Computed values

Within r²SCAN, Ir5Cr [P-62m, #189] is found to have a ΔEf of -0.1 eV atom⁻¹.